DFT results

compound  symmetry  system  theory  remark  result  expt.
Fe$_{5}$GaSi$_{2}$  I4/mmm, #139  -  PBEsol+SOC  -  net spin moment 0.37 μB/atom  -
BaGa$_{2}$PbO$_{6}$  R$\bar{3}$, #148  -  DFT-HSE06  -  D$_{calc}$ 6.213 g/cm^3; mean NN distance 2.054 Å; length of lattice vector a 5.326 Å; unit-cell edge length c 18.93 Å; average nearest-neighbor distance at the 3-coordinate Ga site 1.960 Å  -
perovskite Ti$_{3}$AlN  -  +3% biaxial strain in (111), no Poisson relaxation  DFT-PBEsol  -  energy relative to the unstrained structure 26.94 meV atom⁻¹; average in-plane stress (tensile positive) 9.955 GPa  -
Al2PSb  I-42d  -  PET-OMat-S (machine-learned potential)  -  mean atomic volume 25.0 A^3/atom  -
WMoS3Se  -  sheet, +2% uniaxial strain in its plane, at right angles to a shortest lattice vector  DFT-PBEsol  -  electron effective mass m* 0.40 m0  -
Ta$_{3}$Ga$_{4}$  Immm, #71  -  DFT-PBEsol  -  mean atomic volume 15.9 A^3/atom  -
scheelite LuNbO4  I41/a  +2.4% biaxial strain in the (001) plane, other dimensions held  DFT-r2SCAN  -  average in-plane stress (tensile positive) 8.811 GPa  -
HfIr2Cu  P4/mmm  -  mBEEF  -  E$_{form}$ -0.63 eV atom⁻¹  -
rock salt yttrium nitride  Fm$\bar{3}$m, #225  under uniaxial strain of +0.75% in the [001] direction  DD-RSH-CAM  -  theoretical E$_{g}$ 1.11 eV  unstrained YN (Fm-3m): band gap 1.5 eV
C$_{8}$H$_{9}$NOS  P$\bar{1}$, #2  pressurized to 1.5 GPa  GW (G0W0@r²SCAN)  -  theoretical E$_{g}$ (direct) 5.751 eV  -
scheelite-type strontium molybdate  -  pressurized to 12 GPa  vdW-DF2  doubtful  directionally averaged hole effective mass (harmonic mean) 2.351 m0  -
Sc$_{5}$GaN$_{6}$  C2/m, #12  +3% biaxial strain in (001), no Poisson relaxation  SCAN  -  theoretical E$_{g}$ (direct) 1.716 eV  -
Sc$_{2}$NiVO$_{6}$  R3, #146  -  vdW-DF-cx+U  -  density of states within about 0.2 eV of the Fermi energy 0.405 states/eV per atom; spin polarisation of the electronic states near the Fermi level 100 %; maximum local spin moment 1.780 μ_B  -
MgCdSc$_{3}$Ag  I4/mmm, #139  (110) biaxial strain, ε = +2%  DFT-HSE06  -  mean atomic volume 22.2 A^3/atom  -
Cu5Au5Sn2  P2  at 10 GPa  SevenNet-l3i5 (machine-learned potential)  -  mean atomic volume 15.3 A^3/atom  -
Sr$_{4}$Bi$_{2}$Se  I4/mmm, #139  -  MACE-MPA-0 (machine-learned potential)  -  bulk modulus 24 GPa  -